{"compound": "Ta3Hg2N", "space_group": "P4132", "method": "r²SCAN", "elongation of the equilibrium shape": 1, "flatness of the equilibrium shape": 1, "mean surface energy of the equilibrium shape [J/m²]": 1.63, "formation energy of a 5 nm particle [eV per atom]": -0.032, "sphericity of the equilibrium shape": 0.95}
{"compound": "calcium magnesium nitride (CaMg2N2)", "space_group": "P-3m1, No. 164", "method": "r2SCAN+rVV10", "elongation of the equilibrium shape": 1, "flatness of the equilibrium shape": 1.17, "share of the equilibrium shape on its main form of face [%]": 77, "mean surface energy of the equilibrium shape [J/m²]": 1.16, "formation energy of a 5 nm particle [eV per atom]": -0.895, "sphericity of the equilibrium shape": 0.85}
{"compound": "Al2WV3C2", "space_group": "P3m1, No. 156", "method": "r²SCAN", "elongation of the equilibrium shape": 1.15, "flatness of the equilibrium shape": 1, "share of the equilibrium shape on its main form of face [%]": 46, "mean surface energy of the equilibrium shape [J/m²]": 2.43, "formation energy of a 5 nm particle [eV per atom]": -0.216, "sphericity of the equilibrium shape": 0.92}
{"compound": "Bi2BaLi2", "space_group": "P4/nmm, No. 129", "method": "r2SCAN+rVV10", "elongation of the equilibrium shape": 1, "flatness of the equilibrium shape": 1.04, "share of the equilibrium shape on its main form of face [%]": 28, "mean surface energy of the equilibrium shape [J/m²]": 0.63, "formation energy of a 5 nm particle [eV per atom]": -0.700, "sphericity of the equilibrium shape": 0.96}
{"compound": "Ni2Sr2GeN", "space_group": "Immm, No. 71", "method": "r2SCAN+rVV10", "elongation of the equilibrium shape": 1.15, "flatness of the equilibrium shape": 1.24, "share of the equilibrium shape on its main form of face [%]": 39, "mean surface energy of the equilibrium shape [J/m²]": 1.07, "formation energy of a 5 nm particle [eV per atom]": -0.449, "sphericity of the equilibrium shape": 0.93}
{"compound": "Rb2AgHg2Cl8", "space_group": "C2/m", "method": "r2SCAN+rVV10", "elongation of the equilibrium shape": 1.139, "flatness of the equilibrium shape": 1.12, "share of the equilibrium shape on its main form of face [%]": 29, "mean surface energy of the equilibrium shape [J/m²]": 0.21, "formation energy of a 5 nm particle [eV per atom]": -1.225, "sphericity of the equilibrium shape": 0.92}
{"compound": "SnCu2SeS2", "space_group": "Imm2, No. 44", "method": "r2SCAN+rVV10", "elongation of the equilibrium shape": 1.12, "flatness of the equilibrium shape": 1.09, "share of the equilibrium shape on its main form of face [%]": 43, "mean surface energy of the equilibrium shape [J/m²]": 0.505, "formation energy of a 5 nm particle [eV per atom]": -0.312, "sphericity of the equilibrium shape": 0.91}
{"compound": "Mo2Zr2C3", "space_group": "C2/m, No. 12", "method": "r²SCAN", "elongation of the equilibrium shape": 1.12, "flatness of the equilibrium shape": 1.02, "share of the equilibrium shape on its main form of face [%]": 61, "mean surface energy of the equilibrium shape [J/m²]": 2.045, "formation energy of a 5 nm particle [eV per atom]": -0.386, "sphericity of the equilibrium shape": 0.85}